| formula | symmetry | theory | remark | result | experiment |
|---|---|---|---|---|---|
| IrO₂H | Pnnm | optB86b-vdW | - | ρ 11.03 g/cm3; decomposition energy (negative if stable) 145 meV per atom | - |
| BaSiO3 | R-3m | DFT-r2SCAN | - | optical dielectric constant calculated with r2SCAN 3.66 | - |
| KAgBi₂S₄ | Cmc2₁ | r2SCAN+D3 | - | ρ 5.58 g/cm3; decomposition energy (negative if stable) 23 meV per atom | - |
| NaH₂F₃ | Cmcm | DFT-PBE | - | calculated direct gap E_g^dir 6.97 eV | - |
| Sc₂Zr₇In | P2₁/m | DFT-r2SCAN | - | ρ 6.01 g/cm3; decomposition energy (negative if stable) 24 meV per atom; cohesive energy (E_coh) 5.15 eV atom⁻¹; DOS at the Fermi level 0.71 per eV per atom | - |
| CsAuF₃ | I4/mmm | r2SCAN with spin-orbit coupling | - | r2SCAN spin splitting at the valence band maximum 0.000 meV; r2SCAN Rashba coefficient α_R at the valence band maximum 0.00 eV Å; conduction-band-edge spin splitting calculated with r²SCAN 0.000 meV; Rashba parameter at the conduction band minimum (r2SCAN) 0.00 eV Å; valley splitting at the valence band maximum (r2SCAN) 0.000 meV | - |
| nickel trifluoride (NiF₃) | R3̄ | DFT-HSE06 | - | total magnetic moment per atom 0.25 μB per atom | - |
| Sr2CaSnS4 | P2/m | DFT-HSE06 | - | calculated direct gap E_g^dir 2.67 eV | - |
| NbReO₆ | P4 | r2SCAN+U | - | formation energy from the elements -2.29 eV atom⁻¹ | - |
| Li₂VIO₇ | P1̄ | r2SCAN+U | - | average volume per atom 10.7 Å3/atom | - |
| YCuOS | P4/nmm | DFT-HSE06 | - | calculated bandgap 2.72 eV | - |
| Ca₂CrVO₆ | Ima2 | r2SCAN+U | - | average volume per atom 11.2 Å3/atom | - |
| EuIrGe | I4₁md | DFT-r2SCAN | - | average volume per atom 21.9 Å3/atom | - |
| La₂Ni₅H₈ | P31m | DFT-r2SCAN | - | average volume per atom 10.2 Å3/atom | - |
| LiSi₂N₃ | Cmc2₁ | evGW0 from r2SCAN | - | minimum direct band gap (evGW0) 8.09 eV | - |
| NiBr2Cl2 | P-3m1 | r2SCAN+rVV10 | the magnetic order is undecided | total magnetic moment per atom 0.39 μB per atom | - |
| CuCl4 | P21/c | DFT-r2SCAN | - | average volume per atom 24.9 Å3/atom | - |
| ZnMn₂S₄ | Fd3̄m | DFT-r2SCAN | - | total magnetic moment per atom 1.14 μB per atom | - |
| MnMo(BO₃)₂ | R3̄ | r2SCAN+U | - | formation energy from the elements -2.38 eV atom⁻¹ | - |
| Li₂CrO₂F | P3̄m1 | r2SCAN+U | - | total magnetic moment per atom 0.00 μB per atom | - |
| MnP-type iron(II) sulfide | - | DFT-r2SCAN | - | ρ 4.97 g/cm3; decomposition energy (negative if stable) 69 meV per atom; cohesive energy (E_coh) 4.29 eV atom⁻¹; DOS at the Fermi level 0.17 per eV per atom | FeS (phase not stated): cohesive energy 792 kJ/mol (heats of formation); FeS (troilite, P-62c): density 4.7 g/cm³ |
| CuHf₃Se₆ | P3̄1m | DFT-r2SCAN | - | ρ 7.89 g/cm3; decomposition energy (negative if stable) 91 meV per atom; cohesive energy (E_coh) 5.12 eV atom⁻¹; DOS at the Fermi level 0.29 per eV per atom | - |
| CrMn2FeP4 | Cc | DFT-r2SCAN | - | average volume per atom 12.3 Å3/atom | - |
| Tl₂Pd₃S₄ | Fddd | DFT-r2SCAN | - | gravimetric O₂ uptake in the first step 3.0 % | - |